We ran RS-DDH on Te substituting for S (site 4 of 4) in In3GaSe2S2 (P3m1) (1 in 12) and found that its calculated widest gap near the Fermi level is 1.488 eV and its calculated gap between filled and empty levels is 1.488 eV.
We ran HSEsol on gallium replacing aluminum (Ga_Al) (site 2 of 5) in Al₅InP₂Sb₄ (Cm, #8) (doped with 10% gallium) and found that its calculated widest gap near the Fermi level is 0.768 eV and its calculated gap between filled and empty levels is 0.768 eV.
When ruthenium replacing cadmium (Ru_Cd) in cadmium cyanamide (CdCN₂) (R3̄m, #166) (1 in every 8 substituted) is calculated with HSE06, the calculated widest gap near the Fermi level is 2.376 eV and the calculated gap between filled and empty levels is 2.376 eV.
We ran HSE06+D3(BJ) on anorpiment (arsenic(III) sulfide) and found that its calculated widest gap near the Fermi level is 2.458 eV and its calculated gap between filled and empty levels is 2.458 eV. Measurements on As2S3 (amorphous) find an optical gap of 2.4 eV (298 K, Tauc gap, approximate, optical absorption).
We ran HSE06 on nitrogen replacing oxygen (N_O) (4-fold site) in KO₈S₂V (R3̄, #148) (1 in every 32 substituted) (remark: doubtful) and found that its calculated widest gap near the Fermi level is 2.315 eV.
When Mo₃S₃Se₅W (Cm, #8) is calculated with HSE06+D3(BJ), the calculated widest gap near the Fermi level is 1.414 eV and the calculated gap between filled and empty levels is 1.414 eV.
When Mo substituting for Zn in stannite Cu2ZnGeS4 (I-42m) (1 in 5) is calculated with r²SCAN+rVV10, the calculated widest gap near the Fermi level is 0.550 eV and the calculated gap between filled and empty levels is 0.000 eV. In experiments on undoped Cu2ZnGeS4 (stannite, I-42m), the band gap is 2.25 eV (300 K, direct).
When SSeSi (Cmmm, #65) is calculated with HSE06+D3(BJ), the calculated widest gap near the Fermi level is 3.054 eV and the calculated gap between filled and empty levels is 3.054 eV.